Computed values

| Formula | Symmetry | System | Method | Remark | Result |
|---|---|---|---|---|---|
| amorphous InGaZnO4 of low density (5.53 g/cm³) | - | In atom (bonded to 5 O and 1 H; to 5 O without the defect; 2.11 Å from the defect) at an O vacancy holding two H (charge 0; as two H on metals; the missing O was bonded to 3 In and 1 Ga; nearest metals Ga at 1.9 Å, In at 2.3 Å, In at 2.4 Å, In at 2.8 Å and Zn at 3.3 Å) | DFT (r2SCAN) | not checked against measurements; a learned potential made the glass; includes a lasting rearrangement of the glass; with the core hole its sign may differ | initial-state contribution to the In 1s binding energy shift from the average over In atoms in the defect-free film -0.19 eV; initial-state contribution to the In 1s binding energy shift, referenced to the same atom with no defect present 0.06 eV |
| transition state in the aqueous cleavage of the Si-H bond of Si(OSiH3)2(SiH3)-H (a cluster model of silicon's native oxide) by acid hydrolysis with H3O⁺ | - | 3 further explicit waters, etchant at 1 mol/L, direct path with no adduct; at this point: Si-O forms, Si-H breaks and 3 H transfers | ωB97M-V/SMD//B3LYP-D4 | - | Wiberg bond index of the Si–H bond to the leaving group 0.38; net atomic charge of the silicon centre from intrinsic atomic orbitals 1.36 e; leaving H atom charge (IAO) -0.25 e; bond order (Wiberg) of the nascent Si–O bond 0.39 |
| zinc-blende SiGe | F-43m | (P_{Ge}–V_{Si}) defect complex, an ordered alloy, charge -1, C3v symmetry, local vibrational mode: the only one, 2-fold degenerate | RPBE at r2SCAN's lattice | the ground state's spin is unsure; another spin is lower in r2SCAN | harmonic mode frequency ω (64-site supercell, Brillouin zone sampled at one point) 428 1/cm |
| antipolar orthorhombic (Pbca) ZrO2 doped with 6.25 cat.% La, charge-compensated by oxygen vacancies on 1.56% of the O sites | - | clamped to the polar phase's (111) plane at -2% biaxial strain, in its own lowest orientation, one quasi-random Zr30La2O63 cell | r2SCAN+rVV10 | - | mean La charge state from Bader partitioning, positive for electron loss 2.13 e; mean Zr charge state from Bader partitioning, positive for electron loss 2.68 e; mean O charge state from Bader partitioning, positive for electron loss -1.34 e |
| Ta-vacancy hopping along the (10-11) twin boundary in WC-type TaN | - | - | DFT (PBEsol) | not checked against measurements | energy change on moving the defect from bulk TaN to the boundary (negative if energetically favourable) -1.03 eV |
| tungsten | Pm-3n | substitutional vanadium, the lowest of the inequivalent sites | RPBE on r2SCAN geometries | not checked against measurements | heat of solution of V from bulk vanadium -0.23 eV |
| an adlayer of N(CH3)2 on Al/Cu-terminated η2-CuAl(001) (axes b < c < a) | - | 1.23 nm² cell | rev-vdW-DF2 | the surface itself rearranges | work function at a coverage of 4.9 per nm² 3.61 eV; average net Bader charge on each adsorbate at 4.9 nm^-2 -0.77 e |
| gaseous Si(NH2)(OMe)2 | - | name: amidodimethoxosilicon | binary-encounter-Bethe (BEB) theory on G0W0 levels//ωB97X-D3(BJ) | not checked against measurements | electron energy at the peak of the ionisation cross section 78 eV |
| SiHI2 adsorbed on Si-terminated C54-TiSi2(111) precovered with 8.8 Br per nm² | - | 1.36 nm² cell | r2SCAN+rVV10//rev-vdW-DF2 | the same calculation in rev-vdW-DF2 missed its lab check on clean surfaces; the surface itself rearranges; the layer rearranges into a lower form than its reference; an adsorbed state may be short-lived; the layer has a lower arrangement that the search missed; the search may have missed a lower arrangement of the layer; may include a further rebuilding of the surface; the layer is metastable | formation energy w.r.t. HI(g) + SiH4(g) + H2(g) -0.53 eV; change in adsorption energy relative to the clean surface (positive = weaker binding) 1.92 eV |
| the reaction SiH3CH3* → SiH2CH3* + H* on Si-terminated tetragonal MoSi2(112) precovered with 6.5 CH3 per nm² | - | 1.24 nm² cell | harmonic transition-state theory on r2SCAN+rVV10//rev-vdW-DF2 | the same calculation in rev-vdW-DF2 missed its lab check on clean surfaces' barriers; the layer has a lower arrangement that the search missed; the barrier may be far too high, as the path may not begin at the reactant's lowest pose; the surface itself rearranges; counts from the reactant's rearranged layer; the top may be too high, as its layer is in a higher form than the reactant's; may include a further rebuilding of the surface; the barrier may be far too high, as the top wasn't joined to the reactant; no saddle, as the path falls straight to the products | log10(reaction probability per collision from the gas) at 300 °C, site blocking by the layer ignored -8.4 |
| activated complex of the gas-phase reaction in which Si2Cl6 silylates Al(CH3)3 to yield Al(SiCl3)(CH3)2 and SiCl3CH3 | - | singlet path | ωB97X-D3(BJ) | - | unsigned imaginary frequency ν_i 135 1/cm; Al···Cl separation in the additional bonding contact between the reactants 2.44 Å; Mayer bond order of the extra aluminum–chlorine bond connecting the two reactant fragments 0.43; Σq_Hirshfeld (atoms of reactant 1) 0.04 e |
| amorphous InGaZnO_x (In/Ga/Zn molar ratio 3/1/1) | - | O atom (bonded to 3 In; 3.17 Å from the defect) at interstitial H (charge -1; as a hydroxyl; nearest metals Zn at 2.5 Å, Ga at 2.7 Å, In at 2.7 Å, Zn at 2.7 Å and In at 2.9 Å) | DFT (r2SCAN) | such values missed their lab check; a learned potential made the glass; it may ionize in a larger cell; metals trap two of the electrons, and in HSE06 such forms are almost never as stable as charge +1 | electric quadrupole coupling constant C_Q of the O-17 nucleus 5.64 MHz; asymmetry η_Q of the quadrupole coupling tensor 0.82 |